compound, system, functional, remark, result
a-Al₂O₃ (7.2 F/nm²), "surface Al atom (bonded to 2 F and 3 O, and to Cl of the adsorbate; 3.3 Å below the adsorbate-free surface's top heavy atom) beside intact adsorbed TiCl4, adsorbate coverage of 0.90 per nm²", r2SCAN ΔSCF on r2SCAN+rVV10 geometries, "its lab check passed, but had no case like this; one small patch, and a learned potential made the glass; the surface is metastable, as it has a lower form; partly dissociated, with a bond stretched by over 18%; its calibration, in a metal, may not carry over; a bond of the surface opens", "core-level Al 2p3/2 binding energy (from the vacuum level of the adsorbate-free surface, calibrated to one measured line) 81.67 eV"
pristine RuAl (110) facet, "surface Al atom (bonded to 6 Ru and 4 Al, and to Al of the adsorbate; 0.1 Å below the adsorbate-free surface's top heavy atom) beside intact adsorbed AlMe2Cl, adsorbate coverage of 1.00 per nm²", RPBE ΔSCF on r2SCAN+rVV10 geometries, "its lab check passed, but had no case like this; its calibration, in a metal, may not carry over; at best metastable, as a reacted form is lower", "core-level Al 2p3/2 binding energy (from the Fermi level, calibrated to one measured line) 71.83 eV"